Computed values

Hf2O16Ta2ZnZr3 (P1, No. 1), (21-1)-oriented surface by DFT (r2SCAN) -> surface formation energy 1.2 J/m2
wurtzite GaAs (P63mc), (10-13) surface by r²SCAN+rVV10 -> surface formation energy 0.9 J/m2 [measured: GaAs (zinc-blende, F-43m): surface energy = 0.86 J/m² ((110) face)]
Ni6O8Si (Fm-3m, No. 225), (211)-oriented surface by r²SCAN+U -> surface formation energy 2.1 J/m2
Sc4Zr2Si3B3Se3 (P-62m), (10-11) surface by DFT (r2SCAN) -> surface formation energy 1.4 J/m2